crystal, symmetry, system, functional, result
Bi2Rb, "Fd-3m, No. 227", keeping the CsBi2 lattice, r2SCAN, mean NN distance 3.660 angstrom; mean distance between the rubidium site and the 16 closest atoms 4.104 angstrom
HgMgSe2, "P-4m2, No. 115", keeping the CdHgSe2 lattice, PBE, mean NN distance 2.676 angstrom; mean distance between the magnesium site and the 4 closest atoms 2.650 angstrom